Within r2SCAN meta-GGA, the (0001) facet of rhombohedral GaHf4C2 (R-3m, rhombohedral) (remark: on (0001), next to Hf) is found to have an energy of dissociatively adsorbed H2O with adjacent fragments, using the r²SCAN functional of -4.64 eV. The (0001) facet of hexagonal C3S (P6_3mc, hexagonal) was studied in r2SCAN meta-GGA (remark: may be polar), where its surface energy γ equals 1.41 J m⁻².